Formula, System, Theory, Remark, Result
SiO₂(101) surface in the α-cristobalite phase with a silanol number of 4.9 OH/nm² (single silanols), "etch step (*O)3SiBr + HF(g) → (*O)2SiBrF + *OH (HF breaking the Si-O back bond), simulation box with 1.63 nm² in-plane area", transition-state theory on HSE06-D3(BJ)//r2SCAN+rVV10 with a ωB97M-V cluster correction, r2SCAN+rVV10 missed its lab check on barriers, log₁₀ of the barrier-crossing rate (s⁻¹ per free site) from the gas phase at 25 °C and 1 Torr -15.5; log₁₀ of the barrier-crossing rate (s⁻¹ per free site) from the gas phase at 250 °C and 1 Torr -7.9; log₁₀ of the barrier-crossing rate (s⁻¹ per free site) from the gas phase at 600 °C and 1 Torr -3.8; log₁₀[k(25 °C)/s⁻¹] for reaction from the adsorbed complex -14.5; log₁₀[k(250 °C)/s⁻¹] for reaction from the adsorbed complex -3.0; log₁₀[k(600 °C)/s⁻¹] for reaction from the adsorbed complex 3.0
"Si(001)-(2×1):H surface, apart from the reacting sites", "reaction Ge2H6(g) → Ge2H5* + H* (dissociative adsorption) at neighbouring atoms of two dimers in one row (bare Si and bare Si), slab model with a 2.36 nm² lateral cell", transition-state theory on HSE06-D3(BJ)//r2SCAN+rVV10, r2SCAN+rVV10 missed its lab check on barriers; the saddle may be that of another motion, "log10 r (r in s⁻¹ per free site), from the gas phase at 1 Torr and 600 °C 4.0; log10 r (r in s⁻¹ per free site), from the gas phase at 1 Torr and 800 °C 3.6; log10 r (r in s⁻¹ per free site), from the gas phase at 1 Torr and 1000 °C 3.4; lg(k/s⁻¹), adsorbed state → TS, at 400 °C 10.9; lg(k/s⁻¹), adsorbed state → TS, at 600 °C 11.1; lg(k/s⁻¹), adsorbed state → TS, at 800 °C 11.2"
otherwise H-covered Si(110), "reaction Si2H6(g) → Si2H5* + H* (dissociative adsorption; Si2H5 goes to the Ge atom and H to the Si atom) at two bonded surface atoms (bare Si and bare Ge), 1.25 nm² cell", transition-state theory on HSE06-D3(BJ)//r2SCAN+rVV10, r2SCAN+rVV10 missed its lab check on barriers, "log10 r (r in s⁻¹ per free site), from the gas phase at 1 Torr and 400 °C 2.8; log10 r (r in s⁻¹ per free site), from the gas phase at 1 Torr and 600 °C 2.5; log10 r (r in s⁻¹ per free site), from the gas phase at 1 Torr and 800 °C 2.4; log10 r (r in s⁻¹ per free site), from the gas phase at 1 Torr and 1000 °C 2.4; lg(k/s⁻¹), adsorbed state → TS, at 400 °C 9.4; lg(k/s⁻¹), adsorbed state → TS, at 600 °C 10.0"